Formula  Symmetry  Case  Functional  Remark  Result
In/Sb co-substituted anatase TiO2 with 4 In and 4 Sb on the Ti sublattice per 8 f.u.  -  lowest-energy configuration found, relaxed to zero stress, space group I-4m2  r²SCAN+rVV10  not checked against measurements  calculated bandgap 1.8 eV
interstitial H in amorphous In-Ga-Zn oxide (In:Ga:Zn = 1:2:1)  -  171-atom sample no. 5, Fermi level at the conduction band minimum, against ½H2  DD-PBE0  a learned potential made the glass; the activation energy is too high, to judge by measurements; the highest saddle's energy is only estimated  E_f + Em (lowest formation energy, long-range migration barrier), q = +1 0.99 eV
zinc-blende AlAs  F-43m  C on As's site next to O on As's site, in its lowest form at each charge  DD-r²SCAN  not checked against measurements  relaxation volume in charge state 0 -47.5 Å3; biaxial strain coefficient of the defect formation energy ((001) plane, tensile positive), lowest value over all orientations, charge state 0 201 meV/%; max. slope of formation energy vs. (001) biaxial tensile strain across orientational variants of the defect, charge 0 264 meV/%; lowest slope of formation energy vs. tensile strain among defect orientations, uniaxial stress along [110], charge 0 36 meV/%; rate of change of the formation energy with uniaxial-stress tensile strain along [110], q = 0, highest value over orientations 173 meV/%
the Al adatom on Al-terminated L12 Al3Sc(110)  -  ideal cut, lowest-energy termination  PBEsol + transition-state theory with r²SCAN vibrations  the same calculation in r2SCAN missed its lab check on pure metals' adatoms  log10 of the defect diffusivity perpendicular to [001] in cm²/s at 300 °C -7.6; log10 of the surface-layer thickness–diffusivity product for mass transport (δD, cm^3 s^-1), 100 °C, across [001], at exact stoichiometry -21.5; log10 of the surface-layer thickness–diffusivity product for mass transport (δD, cm^3 s^-1), 300 °C, across [001], at exact stoichiometry -17.2; log10 of the surface-layer thickness–diffusivity product for mass transport (δD, cm^3 s^-1), 400 °C, across [001], at exact stoichiometry -16.0
wurtzite Al0.83Sc0.17N with 33.3% Ga on the cation sublattice  -  fully relaxed, one Al24Ga16Sc8N48 SQS, uniform switching through the layered hexagonal (P6_3/mmc) structure  r²SCAN+rVV10  this method missed its lab check; real films switch at far lower fields  theoretical intrinsic coercivity from the steepest slope of the polarization-reversal path, forward 28.2 MV/cm; theoretical intrinsic coercivity from the steepest slope of the polarization-reversal path, backward 28.0 MV/cm
the reaction TaH2* → TaH* + H* on Si-terminated TaSi2(10-12)  -  -  r²SCAN+rVV10//rev-vdW-DF2  this method puts whole depositions too far uphill; the surface itself rearranges  ΔEr (each adsorbed species calculated separately) 0.18 eV
Si(110) with top-site H termination (one H per top Si atom) and 9.6 F per nm² substituted for H  -  removal of one surface atom as SiF2(g), simulation cell with a 1.25 nm² cross-section parallel to the surface  r²SCAN+rVV10  not checked against measurements; an upper bound  removal energy at the easiest site found, with any ligands taken from the surface 3.64 eV
pristine W(110)  -  O atom (in CO; bonded to C) of reacted tricarbonyl(2,3-dimethylbutadiene)ruthenium (split into C8H10O2Ru (on W) and CO (on W)), areal coverage of 0.88 per square nanometer  r²SCAN ΔSCF on r²SCAN+rVV10 geometries  its lab check passed, but had no case like this; other products may be lower  oxygen 1s electron binding energy below the Fermi level after calibration against a single experimental peak 531.03 eV